Computed values

niobium tungsten telluride (NbWTe4) in P-3m1, trigonal, neutral tungsten vacancy defect, 48-atom cell / HISS (remark: doubtful: the cells may differ in a second way, such as a distortion that only some of them made, so their differences needn't come from the stated change) / electronic density of states near the Fermi level (within about 0.4 eV): 0.417 states/eV per atom
HfZrFe4 intermetallic in F-43m, cubic, neutral hafnium vacancy defect, 24-atom cell, from the pure elements / r2SCAN-L (remark: doubtful: it includes the strain energy of another functional's geometry) / ΔE_f: 3.1 eV
MgLaNi2P2 in P-3m1, (11-20) surface, 5.9 Å film / HSE06 (remark: doubtful: it includes the strain energy of another functional's geometry) / surface formation energy: 1.4 J m⁻²
iridium indium bismuth oxide (IrIn2BiO8) in Cmmm, orthorhombic, (010) face, 3.5 Å film / r²SCAN (remark: not the ground state) / magnetic moment per atom: 0.2 μ_B/atom
Ca2ZrSnPN3 in Pm, monoclinic / r²SCAN / density: 4.719 g/cm³ / mean nearest-neighbor separation: 2.283 angstrom / cell parameter a: 6.346 angstrom / cell length b: 3.377 angstrom / unit-cell edge length c: 6.373 angstrom / lattice parameter β (conventional cell): 110.7 degrees
MgB2F8 in C2/m, monoclinic, neutral fluorine vacancy defect (site 1 of 3), 33-atom cell, from the pure elements / rVV10 / ΔE_f: 6.5 eV
SrSbO2Cl in P21/m, (010) surface, 12.5 Å film / PBEsol / surface formation energy: 0.5 J m⁻²
barium yttrium silver selenide (BaYAgSe3) in Cmcm, orthorhombic, (110) face, 4.0 Å film / HSE12s (remark: doubtful: it includes the strain energy of another functional's geometry) / surface formation energy: 0.6 J m⁻²
Lu2C3N6 in R32, rhombohedral, substitutional sulfur on the nitrogen site, 1 in 24 / HSE06 / computed width of the largest electronic gap close to E_F: 2.213 eV / computed HOMO-LUMO energy gap ΔE_HL: 2.213 eV / cell spin magnetic moment: 1 μB / highest spin moment of any atom: 0.167 μB
CaYO2Cl in C2/m, monoclinic, substitutional bromine on the chlorine site, 1 in 6 / HSE06 / substitutional energy: 0.4 eV
Ba10Sr5O13Br2 in P1, triclinic, far pair / r²SCAN / defect–defect interaction energy (negative if attractive): 0.167 eV
niobium vanadium oxide (Nb2VO6) in P42/mnm, tetragonal, neutral oxygen vacancy defect (site 2 of 2), 36-atom cell / HSEsol (remark: not the ground state) / cell spin magnetic moment: 8 μB / highest spin moment of any atom: 2.039 μB
Sn3Ge4Si3 in Imm2, B substituting for Sn (site 2 of 3), 1 in 9 / r²SCAN / substitutional energy: 0.7 eV
Al7P6As in R3m, rhombohedral, neutral aluminum vacancy defect (site 7 of 7), 56-atom cell / PBEsol (remark: doubtful: the moment doesn't fit the electron count, so bands are partly filled on this k-mesh) / cell spin magnetic moment: 1.222 μB / highest spin moment of any atom: 0.294 μB
titanium niobium nitride (Ti2Nb3N5) in I4/mmm, tetragonal, (110) face, 4.3 Å film / HSE06 / electron work function: 2.5 eV
nickel zinc germanide (Ni2Zn3Ge) in Fd-3m, cubic, substitutional iron on the nickel site, 1 in 8 / r²SCAN / substitutional energy: 1.0 eV